First-principles data

Compound & Symmetry & Theory & Remark & Optical absorption edge at 1 μm⁻¹ (direct transitions only) [eV] & Calculated onset energy in excess of the band gap E$_{g}$ [eV] & Optical absorption edge at 10 μm⁻¹ (direct transitions only) [eV] & 589 nm absorption coefficient due to k-conserving transitions [per μm] & Ideal solar cell efficiency for a 0.5 μm thick absorber with direct absorption only [%] \\
\hline
CsRb(ClO$_{3}$)$_{2}$ & C2/c & r²SCAN shifted to the HSE06 gap & - & 7.27 & 0.01 & 7.33 & 0.00 & 0.0 \\
YAuO$_{3}$ & P2$_{1}$/m & r²SCAN shifted to the HSE06 gap & - & 3.06 & 0.40 & 3.69 & 0.00 & 4.0 \\
C$_{2}$H$_{8}$CaO$_{6}$P$_{2}$ & C2/c & r²SCAN+rVV10 shifted to the HSE06 gap & - & 7.78 & 0.41 & 8.93 & 0.00 & 0.0 \\
K$_{3}$CaMn$_{2}$Cl$_{9}$ & P$\bar{3}$m1 & r²SCAN+U+rVV10 shifted to the HSE06 gap & - & 5.76 & 0.06 & 6.16 & 0.00 & 0.0 \\
Tutton's salt Cs$_{2}$Mg(SO$_{4}$)$_{2}$·6H$_{2}$O & - & r²SCAN shifted to the HSE06 gap & - & 8.11 & 1.17 & 8.92 & 0.00 & 0.0 \\
CsSrDyBr$_{6}$ & P$\bar{3}$1c & r²SCAN+rVV10 shifted to the HSE06 gap & 4f levels left out & 6.03 & 0.02 & 6.09 & 0.00 & 0.0 \\
Ge(SO$_{3}$)$_{2}$ & P2$_{1}$/c & r²SCAN shifted to the HSE06 gap & - & 5.32 & 0.25 & 6.81 & 0.00 & 0.0 \\
C$_{4}$H$_{6}$N$_{4}$O$_{3}$S$_{2}$ & P$\bar{1}$ & r²SCAN+rVV10 shifted to the HSE06 gap & - & 4.47 & 0.07 & 4.50 & 0.00 & 0.0 \\
C10H8Dy2N4O14S & C2/c & r²SCAN+rVV10 shifted to the HSE06 gap & 4f levels left out & 4.56 & 0.04 & 4.67 & 0.00 & 0.0 \\
CaMgSe$_{2}$ & Cmcm & r²SCAN+rVV10 shifted to the HSE06 gap & - & 3.35 & 0.16 & 4.13 & 0.00 & 2.1 \\
RbEu(SO$_{4}$)$_{2}$ & C2/c & r²SCAN shifted to the HSE06 gap & - & 2.93 & 0.05 & 3.05 & 0.00 & 5.3 \\
BaSrFe4O8 & Imm2 & r²SCAN+U shifted to the HSE06 gap & - & 4.61 & 0.07 & 4.70 & 0.00 & 0.0 \\